SCAN gives Ba₂SiTe₄ in No. 40 (remark: doubtful) a hole mass (harmonic mean over directions) of 1.398 m_e.

HSE predicts that Cd_{In} (site 3 of 3) in Al₂As₇In₅ in No. 119 (1 out of 10) (remark: doubtful) has a net spin moment of the cell of 0.000 μB and a largest spin moment on one atom of 0.000 μB.